Simulation summary

AlTaHf in No. 194 was studied in HSE06, where its D(E) averaged from about 0.2 eV below to about 0.2 eV above E<sub>F</sub> equals 0.228 states/eV per atom.
Hg<sub>5</sub>Pb<sub>3</sub>S<sub>7</sub>Se in No. 156 was studied in PET-OMat-S (machine-learned potential), where its formation enthalpy equals -0.2 eV/atom.
TiO<sub>2</sub> in No. 194 (at p = 6 GPa) was studied in r²SCANh, where its calculated band-gap energy equals 4.9 eV. In experiments on TiO2 (phase not stated) at ambient pressure, the band gap is 3.0 eV (298 K).
ZrBa<sub>2</sub>GeO<sub>6</sub> in No. 123 was studied in PBEsol, where its formation enthalpy equals -2.9 eV/atom.
Within MS-B86bl, Ru<sub>2</sub>O<sub>3</sub> in No. 63 is found to have a D(E) averaged from about 0.2 eV below to about 0.2 eV above E<sub>F</sub> of 0.530 states/eV per atom.
C<sub>8</sub>H<sub>5</sub>ClP<sub>4</sub> in No. 2 was studied in rVV10, where its cell volume per atom equals 14 Å³/atom.
Within MGGAC, Ni<sub>5</sub>Cr in No. 65 is found to have a D(E) averaged from about 0.2 eV below to about 0.2 eV above E<sub>F</sub> of 0.851 states/eV per atom, a near-E<sub>F</sub> spin polarization of 4.52 % and a highest spin magnetic moment among all atomic sites of 2.486 Bohr magnetons.
Within r²SCAN+rVV10, Pt<sub>2</sub>SnSe<sub>6</sub> in No. 12 is found to have an average distance from the Sn site to its 6 nearest neighbors of 2.701 Å.